Calculated properties

Pt_Ge in Ge-I (total magnetic moment 1 μB for q = +1 and 0 μB for q = 0) was studied in hybrid DFT (HSE06) (remark: the spin is unsure; from an extrapolated curve; such barriers missed their lab check, and real ones can be far lower), where its height of the crossing point above the initial-state minimum in the configuration coordinate diagram, electron capture at q = +1 equals 0.66 eV.
W_Hf in monoclinic HfO2 [P21/c] (total magnetic moment 1 μB for q = +1 and 2 μB for q = 0) was studied in hybrid DFT (HSE06) (remark: such barriers missed their lab check, and real ones can be far lower), where its height of the crossing point above the initial-state minimum in the configuration coordinate diagram, electron capture at q = +1 equals 0.40 eV and its non-radiative electron-capture barrier by Marcus theory, starting from charge state +1 equals 0.40 eV.
Within DFT (r2SCAN), C on Si's site next to interstitial Cu in diamond cubic Si [Fd-3m] (net spin 0 μB at charge +1 and 1 μB at charge 0) (remark: one charge is never the lowest (negative U); the pair isn't bound at some charges; from an extrapolated curve; such barriers missed their lab check, and real ones can be far lower) is found to have a classical h⁺ capture barrier (CCD curve crossing, q_initial = 0) of 1.69 eV.
Within hybrid DFT (HSE06), Pb_Ga in wurtzite GaN (total magnetic moment 1 μB for q = 0 and 0 μB for q = -1) (remark: such barriers missed their lab check, and real ones can be far lower) is found to have a height of the crossing point above the initial-state minimum in the configuration coordinate diagram, electron capture at q = 0 of 0.11 eV, a non-radiative electron-capture barrier by Marcus theory, starting from charge state 0 of 0.11 eV and a non-radiative hole-capture barrier by Marcus theory, starting from charge state -1 of 2.46 eV.
Within hybrid DFT (HSE06), Te_O in monoclinic ZrO2 [P21/c] (O site, CN = 3 (Zr), d_avg = 2.09 Å, M = 1 μB (q = +1), 0 μB (q = 0)) (remark: it has rearranged away from the named sites; one charge is never the lowest (negative U); such barriers missed their lab check, and real ones can be far lower) is found to have a height of the crossing point above the initial-state minimum in the configuration coordinate diagram, electron capture at q = +1 of 0.51 eV and a non-radiative electron-capture barrier by Marcus theory, starting from charge state +1 of 0.62 eV.
C_i in beta-Ga2O3 (total magnetic moment 0 μB for q = +2 and 1 μB for q = +1) was studied in DFT (r2SCAN) (remark: one charge is never the lowest (negative U); from an extrapolated curve; such barriers missed their lab check, and real ones can be far lower), where its height of the crossing point above the initial-state minimum in the configuration coordinate diagram, electron capture at q = +2 equals 0.22 eV and its non-radiative electron-capture barrier by Marcus theory, starting from charge state +2 equals 0.23 eV.
Ta_i in 4H-SiC (total magnetic moment 0 μB for q = +3 and 1 μB for q = +2) was studied in HISS (remark: from an extrapolated curve; such barriers missed their lab check, and real ones can be far lower), where its height of the crossing point above the initial-state minimum in the configuration coordinate diagram, electron capture at q = +3 equals 1.80 eV.
As_Ga in ZB GaAs (total magnetic moment 0 μB for q = +2 and 1 μB for q = +1) was studied in hybrid DFT (HSE06) (remark: from an extrapolated curve; such barriers missed their lab check, and real ones can be far lower), where its height of the crossing point above the initial-state minimum in the configuration coordinate diagram, electron capture at q = +2 equals 0.79 eV.
Co_i in corundum (Al2O3) (total spin moment of 0 μB in the +3 charge state and 1 μB in the +2 charge state, with a metastable structure in the +2 charge state) was studied in DD-r2SCAN (remark: a lower electronic state was found; such barriers missed their lab check, and real ones can be far lower), where its classical h⁺ capture barrier (CCD curve crossing, q_initial = +2) equals 0.28 eV and its non-radiative hole-capture barrier by Marcus theory, starting from charge state +2 equals 0.21 eV.
Within DFT (r2SCAN), Ta_Si in β-Si3N4 (total magnetic moment 1 μB for q = -2 and 0 μB for q = -3) (remark: one vibration describes it poorly; such barriers missed their lab check, and real ones can be far lower) is found to have a height of the crossing point above the initial-state minimum in the configuration coordinate diagram, electron capture at q = -2 of 0.78 eV, a non-radiative electron-capture barrier by Marcus theory, starting from charge state -2 of 0.24 eV and a non-radiative hole-capture barrier by Marcus theory, starting from charge state -3 of 1.90 eV.
Within DD-r2SCAN, the (v_O + Hf_In) complex in Ga1 In1 O4 Zn1 [P2/m] (ordered cations, In site: 6 O, ⟨d⟩ = 2.19 Å, O site: 1 Ga + 3 In, ⟨d⟩ = 2.15 Å, M = 0 μB (q = +3) and 1 μB (q = +2)) (remark: one charge is never the lowest (negative U); the pair isn't bound at some charges; from an extrapolated curve; such barriers missed their lab check, and real ones can be far lower) is found to have a height of the crossing point above the initial-state minimum in the configuration coordinate diagram, electron capture at q = +3 of 0.01 eV, a non-radiative electron-capture barrier by Marcus theory, starting from charge state +3 of 0.02 eV and a non-radiative hole-capture barrier by Marcus theory, starting from charge state +2 of 1.18 eV.
Within DFT (r2SCAN), Ge_Al in wurtzite AlN [P63mc] (total magnetic moment 0 μB for q = +1 and 1 μB for q = 0) (remark: one charge is never the lowest (negative U); from an extrapolated curve; such barriers missed their lab check, and real ones can be far lower) is found to have a height of the crossing point above the initial-state minimum in the configuration coordinate diagram, electron capture at q = +1 of 0.16 eV, a non-radiative electron-capture barrier by Marcus theory, starting from charge state +1 of 0.18 eV and a non-radiative hole-capture barrier by Marcus theory, starting from charge state 0 of 1.96 eV.